HSE06 + spin-orbit coupling gives n-type conduction in SrCuP in P6_3/mmc, #194 a thermopower S with 1e+18 carriers/cm³ at 300 K of -543 μV K⁻¹, a thermopower S with 1e+19 carriers/cm³ at 300 K of -348 μV K⁻¹, a thermopower S with 1e+20 carriers/cm³ at 300 K of -163 μV K⁻¹ and a thermopower S with 1e+21 carriers/cm³ at 300 K of -47 μV K⁻¹.
r2SCAN + spin-orbit coupling gives holes in Pb4ZrTi3O12 in I4mm a thermopower S with 1e+18 carriers/cm³ at 600 K of 586 μV K⁻¹, a thermopower S with 1e+19 carriers/cm³ at 600 K of 389 μV K⁻¹, a thermopower S with 1e+20 carriers/cm³ at 600 K of 199 μV K⁻¹ and a thermopower S with 1e+21 carriers/cm³ at 600 K of 62 μV K⁻¹.
r2SCAN + spin-orbit coupling predicts that hole transport in layered double perovskite Cs4CdSb2Cl12 has a thermopower S with 1e+18 carriers/cm³ at 300 K of 651 μV K⁻¹, a thermopower S with 1e+19 carriers/cm³ at 300 K of 453 μV K⁻¹, a thermopower S with 1e+20 carriers/cm³ at 300 K of 255 μV K⁻¹ and a thermopower S with 1e+21 carriers/cm³ at 300 K of 57 μV K⁻¹.
r2SCAN gives Ca4Mg4Fe3H22 in P-43m, #215 a highest longitudinal-optic (LO) polar mode frequency of 1768 1/cm.